free-standing Hf0.5Zr0.5O2 slab (parent phase: non-polar orthorhombic Pbcn, orientation: (100), cation layers: 6), indexed on a 4.9 × 5.7 × 5.2 Å cell, Hf and Zr in alternate planes, at -1.5% biaxial strain, bare | LDA on r²SCAN+rVV10 geometries (remark: not checked against measurements) | energy of the equally strained parent crystal relative to the unstrained bulk monoclinic (P21/c) phase: 189.2 meV per cation
substrate-free HfO2 film with a thickness of 8 cation layers, cut parallel to the (101) plane of the polar Pca21 crystal, polar axis c, at -3% biaxial strain, bare, faces named by its polarization as cut | PBEsol on r²SCAN+rVV10 geometries (remark: not checked against measurements) | energy of the equally strained parent crystal relative to the unstrained bulk monoclinic (P21/c) phase: 140.3 meV per cation
a free-standing (100) film of 6 cation layers cut from polar orthorhombic (Pca21) ZrO2, polar axis c, at +3% biaxial strain, bare | r²SCAN+rVV10 (remark: not checked against measurements) | energy of the equally strained parent crystal relative to the unstrained bulk monoclinic (P21/c) phase: 116.4 meV per cation